Computed values

r2SCAN run on (31-1) Ir2Fe3 surface (space group C2/m) finished: γ_surf = 2.36 J m-2
r2SCAN run on K3NaP2O6F2 (space group P-3m1), (0001) surface (remark: may be polar) finished: γ_surf = 0.83 J m-2